At the r2SCANh level, tetragonal MgLaNO (space group P4/mmm) shows a theoretical minimum direct energy gap of 1.732 eV. According to HSE06+D3(BJ), rhombohedral ordered InSe0.75S0.25 (space group R3m) has a lowest ω_opt(Γ) (< 0 if imaginary) of 22.90 cm^-1. According to optB86b-vdW, rhombohedral KBa2O6At (space group R-3) has an effective mass of electrons of 0.73 mₑ. At the r2SCAN meta-GGA level, cubic Sc6Al2CN (space group Fm-3m) (+1.2% uniaxial deformation along [111]) shows an a-axis lattice constant of 8.927 angstrom, a density of 3.266 g/cc, an average distance from each atom to its closest neighbor of 2.409 angstrom, a min. Sc–1NN distance of 2.224 angstrom, a first-shell Sc bond distance (max.) of 2.240 angstrom and an average transverse strain of -0.206 %.